First-principles data

formula	symmetry	case	functional	remark	result
short-circuited Ru(0001)/Hf₀.₅Zr₀.₅O₂(111)/Ru(0001) capacitor with a polar Pca2_1 film	-	6 cation planes thick, ordered alloy, hcp Ru strained to fit the film, abrupt single-domain model, polarization counted from cubic fluorite, with 1/2 O removed for each outermost cation at its top interface, polarized toward the top interface, at the interface that the polarization points toward	r²SCAN+rVV10	not checked against measurements	density of atomic contacts across the interface between film-side Hf and electrode-side Ru 17.7 per nm²; smallest interatomic separation between film-side Hf and electrode-side Ru 2.68 angstrom; average Hf(film)–Ru(electrode) bond length 3.16 angstrom
Mg_Al–V_N pair at the 180° domain wall lying in the (101̄0) plane of wurtzite AlN	-	(10-10) IDB*, defect charge q = +2, sites (0.333, 0.667, 0) and (0.333, 0.667, -0.5) referred to the non-polar parent structure, wall area per defect 93 Å²	r²SCAN on r²SCAN+rVV10 geometries	not checked against measurements; uncorrected for its images' field, which can attract the wall	binding energy of the defect to the domain wall, positive for attraction 0.465 eV; absolute domain-to-domain energy difference of the defect 0.264 eV
gas-phase dissociation AcOnBu → CH3CH2CH2CH2OCO + CH3	-	parent molecule: butyl acetate	PBE0-D3(BJ)//ωB97X-D3(BJ)	not checked against measurements	BDE(0 K) 3.93 eV
aqueous cleavage of the Si-O bond of Si(CH(CH3)2)(OH)2-OSiH3 (a cluster model of a low-k film or a silane's monolayer) by water	-	associative pathway in pure water, 3 extra explicit H2O	ωB97M-V/C-PCM//B3LYP-D4	this method missed its lab check; the change with temperature is unreliable	lg(k/s⁻¹) per bond from Eyring theory in pure H2O at 80 °C -6.2; lg(k/s⁻¹) per bond from Eyring theory in pure H2O at 160 °C -4.6
Lu-substituted AlN in the layered hexagonal phase, kept flat, with Lu at 50% cation-site occupancy	-	zero pressure, one Al₂₄Lu₂₄N₄₈ SQS	HSE06 on r²SCAN+rVV10 geometries	not checked against measurements	valence band top measured from that of the wurtzite phase, using anion alignment 1.19 eV; E_CBM − E_CBM(wurtzite), aligned at the anions -0.58 eV
initially clean Al(111) after adsorption of 4.8 H atoms per nm²	-	simulation cell with a 0.83 nm² cross-section parallel to the surface	r²SCAN+rVV10	a rebuilt layer, which a real surface needn't reach	initial mean Bader charge of surface Al later bonded to 1 added H 0.01 e; mean QTAIM (Bader) atomic charge of surface Al in the modified surface, 1 added H attached 0.53 e; pre-modification average Al–Al back-bond distance (bonds that remain unbroken) at surface Al sites that bind 1 added H 2.834 angstrom; mean d(Al–Al) of intact back bonds, post-modification, surface Al with 1 added H 2.856 angstrom
wurtzite ZnO	P6₃mc	Au substituting for Zn (Au_Zn), charge 0, spin 1/2, about Cs symmetry, nucleus: O with 3 Zn at 1.97 to 1.98 Å and 1 Au at 2.25 Å, 2.25 Å from the atom with the most spin	PBEsol on HSE06 geometries	-	a_iso(¹⁷O) -59.3 MHz; uniaxial hyperfine constant b of the oxygen-17 nucleus (A∥ = a + 2b) -28.5 MHz; oxygen-17 quadrupole coupling constant (QCC) -3.48 MHz; Voronoi atomic spin population ρ 0.183 electrons
hexagonal AlTi₂C	P6₃/mmc	O bound to the C vacancy, O coordinated by 6 Ti, vacancy formation energy included, O from H₂O releasing H₂, removed C referenced to elemental C	RPBE on rescaled r²SCAN geometries	not checked against measurements	E_sol (no ZPE) -0.63 eV; solution energy including r2SCAN zero-point energy -0.84 eV
clean Si(001)-(2×1) under −3.0% biaxial strain	-	reaction PH3(g) → PH2* + H* (dissociative adsorption) at the two atoms of one dimer (bare Si and bare Si), cell cross-section 2.22 nm² parallel to the surface	HSE06-D3(BJ)//r²SCAN+rVV10	r2SCAN+rVV10 missed its lab check on barriers	activation barrier relative to the adsorbed state 0.89 eV; E_TS relative to separated reactants -0.57 eV; activation energy for the back reaction 1.80 eV
3C-SiC (F-43m) containing 3.0×10²¹ cm⁻³ of substitutional N_Si (6.25% of the Si sublattice)	-	periodic array of neutral dopants, at the undoped r2SCAN lattice, a competing form, site symmetry -43m	r2SCAN	not checked against measurements	relative energy ΔE with respect to the lowest-energy configuration of site symmetry 3m 0.39 eV; avg. NN bond length at the N atom 1.771 angstrom; distance of N from the ideal lattice position 0.00 angstrom
the reaction Al(CH3CH(CH2)CH3)(CH3CH(CH3)O)* → Al(CH3CH(CH3)O)* + CH3CH(CH2)CH3* on Al-terminated γ-TiAl(110)	-	-	RPBE//rev-vdW-DF2	-	forward barrier E_a,fwd, referenced to the adsorbed reactant 0.89 eV
O vacancy in amorphous Ga–Zn–O with a cation ratio Ga:Zn of 1:5	-	N = 150 atoms, sample 2	HSE06	a learned potential made the glass; not checked against measurements; the RPA puts such levels lower in energy; corrected for the glass's own relaxation	E_CBM − ε(+2/0), each charge state in its own ground-state site 0.15 eV
gaseous SnMeI	-	name: iodo(methyl)tin	binary-encounter-Bethe (BEB) theory on Hartree-Fock orbitals with an ωB97M-V threshold	not checked against measurements	total ionization cross section at an incident electron energy of 70 eV 12.7 Å²; total ionization cross section at an incident electron energy of 100 eV 11.6 Å²; total ionization cross section at an incident electron energy of 200 eV 8.41 Å²; total ionization cross section at an incident electron energy of 500 eV 4.60 Å²; total ionization cross section at an incident electron energy of 1000 eV 2.71 Å²
bare a-InGaZnO₄	-	reaction SiH2Cl2 → SiH2Cl* + Cl* (dissociative adsorption), calculated in a cell of 1.16 square nanometers	RPBE//r²SCAN+rVV10	not checked against measurements; one patch of a glass that a learned potential made	product energy relative to the isolated reactants -1.27 eV; reaction energy (from the separated reactants to the product, at the best site found) -1.74 eV
near-interface Si dangling bond with two Si and one Ge back-bonds in the HfO₂/SiO₂/Si-strained Si₀.₅Ge₀.₅(001) stack	-	Si₀.₅Ge₀.₅ side of interface 4, the lower (001) face of Si₀.₅Ge₀.₅ against SiO₂, 0.6 Å in	HSE06	one site in one model; shallow levels aren't counted	stable defect charge at E_F − E_V = 0, with E_V that of Si₀.₅Ge₀.₅ 0.00 e; stable charge state at the CBM of Si₀.₅Ge₀.₅ -1 e
hexagonal Tl₂Sr	P6₃/mmc	r²SCAN geometry	LAK + Boltzmann transport with a constant relaxation time	the same calculation in r2SCAN missed its lab check on Hall coefficients for a constant mean free path	ordinary R_H (B ∥ a, B → 0, 295 K) -31.1 ×10⁻¹⁰ m³/C; ordinary weak-field Hall coefficient at 295 K with the field along the c axis (negative for electron-like carriers) -23.3 ×10⁻¹⁰ m³/C; ordinary Hall coefficient R_0 in the weak-field limit at 295 K, averaged over directions (negative for electron-like carriers) -28.5 ×10⁻¹⁰ m³/C